Computed values

| Compound | Space group | Method | Remark | Result |
|---|---|---|---|---|
| magnesium cadmium zinc oxide (Mg₂CdZnO₄) | Cm, no. 8 | DFT-r2SCAN | doubtful | mh* (harmonic average over directions) 0.859 mₑ |
| In2AlGaO6 | R3 | DFT-PBEsol | - | mh* (harmonic average over directions) 1.664 mₑ; maximum phonon frequency at Γ (simulation cell) 652.4 cm-1; alloy formation enthalpy from the R3c parent compounds InAlO₃ and InGaO₃ 3.814 meV/atom |